{"formula": "Sr2Pt4Ga3Bi", "sg": "C222, orthorhombic", "case": "V_Sr⁰ defect, 30-atom host supercell, chemical potentials taken from the elemental phases", "xc": "HSE06", "remark": "doubtful: it includes the strain energy of another functional's geometry", "energy of formation [eV]": 3.7}
{"formula": "CeNiB4", "sg": "I4/mmm, tetragonal", "case": "V_Ce⁰ defect (20-fold site), 24-atom host supercell, chemical potentials taken from the elemental phases", "xc": "HSE06", "remark": "doubtful: it includes the strain energy of another functional's geometry", "energy of formation [eV]": 6.4}
{"formula": "MnNi6Zn", "sg": "P4/mmm", "case": "neutral Ni-on-Mn antisite, 32-atom cell, from the pure elements", "xc": "r2SCAN+rVV10", "energy of formation [eV]": 1.0}
{"formula": "InSb5Te9", "sg": "P1", "case": "neutral Te vacancy (site 3 of 9), 30-atom cell, from the pure elements", "xc": "HSE06+D3(BJ)", "remark": "doubtful: it includes the strain energy of another functional's geometry", "energy of formation [eV]": 2.4}